Calculated properties

[GGA-PBE] Li3Tm (Fm-3m): density ρ = 3.47 g/cm3, formation energy with respect to competing phases = 234 meV per atom, density of states at the Fermi level = 1.09 per eV per atom
[r²SCAN] PbFCl-type EuBrF (P4/nmm) (remark: the magnetic order is undecided): maximum on-site magnetic moment = 6.78 Bohr magnetons, magnetic polarization J = 1.26 T, energy change from FM to the most stable non-FM ordering = 0.0 meV per magnetic atom
[GGA-PBE] Tl2Sr2Se3 (R-3m): formation energy per atom = -1.35 eV atom⁻¹
[r2SCAN+U] O6Ra2TcTi (Fm-3m, #225): density ρ = 8.55 g/cm3